With rev-vdW-DF2//r²SCAN+rVV10, we obtain for the etch step (*N)2(*NH)Si(OH) + H2O(g) + NH3(g) → (*N)2Si(OH)2···*NH2 + NH3(g) (H2O adding across the Si-N back bond (to *NH), with NH3 as the proton's relay) on β-Si₃N₄(0001) with a mixed termination of 6.0 NH₂ nm⁻² and 6.0 NH nm⁻² (periodic slab with a lateral area of 1.50 nm²) (remark: not checked against measurements; a better way to the gas may need less) a desorption energy of the gaseous product of 0.42 eV. With RPBE//r²SCAN+rVV10, we obtain for the reaction O-H* + ZrCp(NMe2)3 → O-Zr(NMe2)3* + CpH (first ligand exchange) on SiO₂(101) (α-cristobalite, 4.9 single silanols/nm²) (periodic cell with a 1.63 nm² cross section) (remark: not checked against measurements; includes a rearrangement after desorption; other bonds change too) a desorption energy of the gaseous product of -1.02 eV.